First-principles data

With r2SCAN, we obtain for the (100) surface of Li2CN2 in I4/mmm (7.3 Å film) a mean nearest-neighbour distance of 1.535 Å, a slab thickness between the outermost nuclei of 5.381 Å and a minimum nearest-neighbour distance of 1.231 Å.
With PBEsol, we obtain for a Na-for-Ti substitution (NaTi) in ilmenite-type O3TiZn (substituted fraction x = 1/8) a substitution energy of 10.27 eV.
Calculations on a Sn-for-Pd substitution (Sn_Pd) (site 2 of 2) in D022 Pd3V in I4/mmm (substituted fraction x = 1/24) with PBEsol yield a substitution energy of -0.40 eV.
Calculations on Rh3InPbS2 in R-3m with AM05 yield a density of states N(E) averaged over approximately EF ± 0.4 eV of 0.347 states/eV per atom.
With MACE-MPA-0 (machine-learned potential), we obtain for monoclinic zirconium platinum nickel germanide (Zr2PtNiGe4) in Pm (remark: doubtful: it relaxed to a cell whose proportions differ from the given one's by over 8%) a volume of 18.0 Å^3/atom.
With AM05, we obtain for the (110) surface of La4YGa5 in P4/mmm (10.3 Å film) a density of states N(E) averaged over approximately EF ± 0.2 eV of 0.765 states/eV per atom.
With optB88-vdW, we obtain for Zn substituting for Cu (site 2 of 3) in Pd4AuCu3 in P4/mmm (1 in 12) (remark: doubtful: it includes the strain energy of another functional's geometry) a substitution energy of -1.06 eV.
Calculations on a (110) slab of monoclinic titanium tantalum carbide (Ti4Ta2C5) in C2/m (8.8 Å thick layer) with PET-OMAD-S (machine-learned potential) yield a γ_surf of 3.03 J m⁻².
With TASK, we obtain for a 2D sheet of trigonal P in P-3m1 (3-layer) an EA of 4.25 eV.
Calculations on monoclinic intermetallic Mg2Zr6Co3Ru5 in Pm with SOGGA (remark: doubtful: it includes the strain energy of another functional's geometry) yield a heat of formation of -0.39 eV per atom.
Calculations on Cu substituting for Mg in MgIn2O4 in Imma (1 in 4) with PBEsol yield a calculated electronic gap between occupied and empty levels of 0.000 eV.
Calculations on a (010) slab of orthorhombic calcium lead telluride (CaPb2Te3) in Immm (9.6 Å thick layer) with HSE06 yield a γ_surf of 0.25 J m⁻².
Calculations on a (010) slab of monoclinic Cd5S2SeTe2 in Cm (6.5 Å thick layer) with PBEsol yield an EA of 3.98 eV.
With GFN1-xTB (tight binding), we obtain for orthorhombic ordered Nb3Se0.5S1.5 in Amm2 (remark: doubtful: it relaxed to a cell whose proportions differ from the given one's by over 8%) a calculated electronic band gap of 0.00 eV.
With HSE06, we obtain for neutral H in an interstitial position (H_i) in dolomite-type B2MnO6Sn (40 atoms per supercell) a calculated electronic gap between occupied and empty levels of 1.333 eV, a total spin moment ms of the cell of 19 μ_B and a largest single-site spin moment (m_max) of 4.444 μ_B.
Calculations on a (010) slab of monoclinic magnesium hafnium titanium nitride (Mg3HfTi2N6) in C2/m (13.8 Å thick layer) with HSEsol yield a calculated smallest direct gap of 1.677 eV.